First-principles data

HSE06 hybrid DFT gives the point defect Cu_Pd (site 2 of 2) in TiPd3 (space group I4/mmm, No. 139) (1 out of 24) a DOS within ~0.4 eV of EF of 0.328 states/eV per atom.
OFR2 gives the point defect Ni_Al in Pt3Al (space group I4/mcm, No. 140) (25% Ni doping) a DOS within ~0.4 eV of EF of 0.869 states/eV per atom, a DOS spin polarization near EF of -14.03 %, a total magnetization of the cell of 1.377 μB and a largest on-site spin moment of 0.877 μB.
r2SCAN meta-GGA predicts that the neutral point defect V_Mo in WTiMo2Se8 (space group Imm2, No. 44) (simulation box of 24 atoms) has a DOS within ~0.4 eV of EF of 0.424 states/eV per atom.
r2SCAN+SOC predicts that Zr3InC (space group Pm-3m, No. 221) has a DOS within ~0.4 eV of EF of 0.509 states/eV per atom.
r2SCAN meta-GGA predicts that Pd2Au16In9 (space group Cm, No. 8) (middle pair) has a DOS within ~0.4 eV of EF of 0.311 states/eV per atom and an E(pair) − E(isolated defects) of -0.066 eV.
OFR2 predicts that Sc3Ru3BP2 (space group P-62m, No. 189) has a DOS within ~0.4 eV of EF of 0.251 states/eV per atom.
HSE06 hybrid DFT gives the neutral point defect V_Si in YAuSi (space group P-6m2, No. 187) (simulation box of 36 atoms) a DOS within ~0.4 eV of EF of 0.419 states/eV per atom.
DFT-LDA gives the neutral point defect In_Zn (site 3 of 3) in Zn12In (space group C2/m, No. 12) (simulation box of 26 atoms) a DOS within ~0.4 eV of EF of 0.295 states/eV per atom.
r2SCAN+SOC predicts that the point defect Ta_W (site 2 of 3) in W3MoCrN5 (space group P3m1, No. 156) (1 out of 12) has a DOS within ~0.4 eV of EF of 0.625 states/eV per atom.
DFT (PBEsol) predicts that the neutral point defect Zn_Pt (site 2 of 5) in Pt12AgZn3 (space group P4/mmm, No. 123) (simulation box of 32 atoms) has a DOS within ~0.4 eV of EF of 0.748 states/eV per atom.
BLYP predicts that Hf6NiGa2 (space group P-62m, No. 189) has a DOS within ~0.4 eV of EF of 1.003 states/eV per atom.
rSCAN predicts that the point defect Ir_Ru (next to 4 Co, 4 Nb and 4 Ru) in TaNbRu3Co3 (space group P-4m2, No. 115) (16.7% Ir doping) has a DOS within ~0.4 eV of EF of 0.976 states/eV per atom.